DFT results

r2SCAN+rVV10 run on c-CeO₂(111) (fluorite, Fm-3m, free-standing slab, 6 cation layers), bare 1×2 supercell of 102 Å² with 1 Zr substituting for Ce, dopants at mid-film (remark: not checked against measurements) finished: mean effective coordination number of Zr = 8.0, mean bond length of Zr = 2.255 Å, mean Bader charge of Zr = 2.71 e, mean change in the bond vectors far from the dopants = 0.01 Å